Sn₂PbS₃ (P3̄m1, #164) by PBEsol => arithmetic mean of the Voigt and Reuss shear moduli 33.51 GPa, aggregate Young's modulus Y (VRH) 84.87 GPa, elastic modulus C11 103.1 GPa, elastic modulus C12 31.15 GPa, elastic modulus C13 47.21 GPa, elastic modulus C33 87.45 GPa
YLa₃O₈ (Cm, #8) by TM => conduction-band effective mass 1.08 mₑ
PbTe2 (I4/mcm), +4.5% shear strain between [110] and [001] by SevenNet-0 (machine-learned potential) => lowest zone-center optical phonon frequency (negative if imaginary) -29.88 cm⁻¹
Ga₅InP₃Sb₃ (P3m1, #156), -2% (112̄0) biaxial strain by PET-MAD-S 1.6 (machine-learned potential) => cell volume per atom 25 Å³/atom